Ir₂Ba (P6/mmm, No. 191) was studied in DFT-r2SCAN, where its iridium electric field gradient (V_zz) equals 16.2 ×10²¹ V/m² and its η_Q(Ir) equals 0.67.

Within DFT-r2SCAN, PtPd₃Mg₂ (Cmmm, No. 65) is found to have a platinum electric field gradient (V_zz) of -4.16 ×10²¹ V/m² and a η_Q(Pt) of 0.13.

Within DFT-r2SCAN, AuLaSr₂ (P4mm, No. 99) is found to have a lanthanum electric field gradient (V_zz) of 0.97 ×10²¹ V/m², a magnitude of the La quadrupole coupling constant of 4.84 MHz, a highest zero-field quadrupole resonance frequency of the La nuclei of 1.04 MHz, a gold electric field gradient (V_zz) of -3.50 ×10²¹ V/m² and a η_Q(Au) of 0.00.

WRu2Ir (Cmcm) was studied in DFT-r2SCAN, where its iridium electric field gradient (V_zz) equals -8.96 ×10²¹ V/m², its η_Q(Ir) equals 0.21, its magnitude of the Ir quadrupole coupling constant equals 177 MHz and its highest zero-field quadrupole resonance frequency of the Ir nuclei equals 89.0 MHz.

Within DFT-r2SCAN, Ca2AuAl7 (P-4m2) is found to have a gold electric field gradient (V_zz) of -10.7 ×10²¹ V/m² and a η_Q(Au) of 0.00.

Ti2Mn2Ir2AlSi (P-4m2) was studied in DFT-r2SCAN, where its silicon electric field gradient (V_zz) equals -0.19 ×10²¹ V/m² and its η_Q(Si) equals 0.06.

IrCoCaAs₂ (I4̄m2, No. 119) was studied in DFT-r2SCAN, where its cobalt electric field gradient (V_zz) equals -0.72 ×10²¹ V/m².

In₂AuSr₂ (Amm2, No. 38) was studied in DFT-r2SCAN, where its gold electric field gradient (V_zz) equals 37.6 ×10²¹ V/m², its η_Q(Au) equals 0.21, its magnitude of the Au quadrupole coupling constant equals 497 MHz and its highest zero-field quadrupole resonance frequency of the Au nuclei equals 250 MHz.

Within r²SCAN+rVV10, Bi₃Sr₅O (I4/mcm, No. 140) is found to have an oxygen electric field gradient (V_zz) of -0.52 ×10²¹ V/m², a η_Q(O) of 0.01, a magnitude of the O quadrupole coupling constant of 0.325 MHz and a highest zero-field quadrupole resonance frequency of the O nuclei of 0.097 MHz.

Within DFT-r2SCAN, BaSrCa2Pd (P4/mmm) is found to have a palladium electric field gradient (V_zz) of 1.56 ×10²¹ V/m², a magnitude of the Pd quadrupole coupling constant of 25.0 MHz and a highest zero-field quadrupole resonance frequency of the Pd nuclei of 7.49 MHz.

Within DFT-r2SCAN, PtPd₃Hf₂ (P4mm, No. 99) is found to have a platinum electric field gradient (V_zz) of -26.4 ×10²¹ V/m² and a η_Q(Pt) of 0.00.

AuHgCsSe₂ (Cmme, No. 67) was studied in r²SCAN+rVV10, where its mercury electric field gradient (V_zz) equals 6.19 ×10²¹ V/m² and its η_Q(Hg) equals 0.26.

BaRuV2O8 (C2/m) was studied in DFT-r2SCAN, where its barium electric field gradient (V_zz) equals -14.9 ×10²¹ V/m², its magnitude of the Ba quadrupole coupling constant equals 85.0 MHz, its highest zero-field quadrupole resonance frequency of the Ba nuclei equals 42.8 MHz, its ruthenium electric field gradient (V_zz) equals 14.2 ×10²¹ V/m² and its η_Q(Ru) equals 0.23.

Ag₂PtBa₄ (C2/m, No. 12) was studied in DFT-r2SCAN, where its platinum electric field gradient (V_zz) equals -5.18 ×10²¹ V/m² and its η_Q(Pt) equals 0.06.

Ag4MnCl7 (P1) was studied in r²SCAN+U, where its manganese electric field gradient (V_zz) equals -1.17 ×10²¹ V/m², its η_Q(Mn) equals 0.63, its magnitude of the Mn quadrupole coupling constant equals 9.35 MHz and its highest zero-field quadrupole resonance frequency of the Mn nuclei equals 2.63 MHz.

Bi₂Sn₃AuSr₃ (P6̄2m, No. 189) was studied in r²SCAN+rVV10, where its gold electric field gradient (V_zz) equals -4.84 ×10²¹ V/m² and its η_Q(Au) equals 0.00.

AuCu₄Pt (Pmmm, No. 47) was studied in DFT-r2SCAN, where its platinum electric field gradient (V_zz) equals -11.6 ×10²¹ V/m², its η_Q(Pt) equals 0.58, its gold electric field gradient (V_zz) equals -8.21 ×10²¹ V/m², its η_Q(Au) equals 0.93, its magnitude of the Au quadrupole coupling constant equals 109 MHz and its highest zero-field quadrupole resonance frequency of the Au nuclei equals 61.6 MHz.

Within DFT-r2SCAN, Zn₃Ir₂Sr (Cmcm, No. 63) is found to have an iridium electric field gradient (V_zz) of -37.8 ×10²¹ V/m² and a η_Q(Ir) of 0.30.

Within DFT-r2SCAN, AlIr₂La₂ (Cmce, No. 64) is found to have an iridium electric field gradient (V_zz) of -27.1 ×10²¹ V/m² and a η_Q(Ir) of 0.22.

SrYAuSe2S (Cmcm) was studied in DFT-r2SCAN, where its gold electric field gradient (V_zz) equals 6.11 ×10²¹ V/m², its η_Q(Au) equals 0.93, its magnitude of the Au quadrupole coupling constant equals 80.8 MHz and its highest zero-field quadrupole resonance frequency of the Au nuclei equals 45.9 MHz.

Within DFT-r2SCAN, Cu₂PtY₈ (C2/m, No. 12) is found to have a platinum electric field gradient (V_zz) of 8.97 ×10²¹ V/m² and a η_Q(Pt) of 0.25.

Within DFT-r2SCAN, IrFe₄Ti₅ (P4/mmm, No. 123) is found to have an iridium electric field gradient (V_zz) of -4.74 ×10²¹ V/m², a η_Q(Ir) of 0.00, a magnitude of the Ir quadrupole coupling constant of 93.6 MHz and a highest zero-field quadrupole resonance frequency of the Ir nuclei of 46.8 MHz.

Within DFT-r2SCAN, IrRb₄F₁₀ (I4/m, No. 87) is found to have an iridium electric field gradient (V_zz) of 27.4 ×10²¹ V/m² and a η_Q(Ir) of 0.00.

Within DFT-r2SCAN, AlZnIr₂Ni₂Hf₂ (P4̄m2, No. 115) is found to have an iridium electric field gradient (V_zz) of -0.94 ×10²¹ V/m², a η_Q(Ir) of 0.82, a magnitude of the Ir quadrupole coupling constant of 18.6 MHz and a highest zero-field quadrupole resonance frequency of the Ir nuclei of 10.3 MHz.